{"formula": "Co3Cu", "sg": "I4/mmm", "case": "-0.8% biaxial strain in the (110) plane", "xc": "DFT (PBEsol)", "atomic volume [Å³/atom]": 10.6}
{"formula": "wurtzite SiGe", "sg": "P6₃mc, hexagonal", "xc": "DFT (PBE)", "atomic volume [Å³/atom]": 21.9}